DFT results

Formula & Space group & Case & Theory & Result \\
\hline
Ti4CrCN4 & R3m & neutral C vacancy, 40-atom cell & r2SCAN & N(E) within ~0.4 eV of E$_{F}$ 0.361 states/eV per atom; spin polarisation of the electronic states near the Fermi level -2.64 %; total magnetic moment per cell 9.349 μB; largest on-site spin moment 2.438 μB \\
orthorhombic Al$_{2}$Fe$_{3}$B$_{2}$(100) surface & Cmmm & 7.2 Å thick film & SevenNet-0 (machine-learned potential) & surface energy per unit area 2.60 J m-2 \\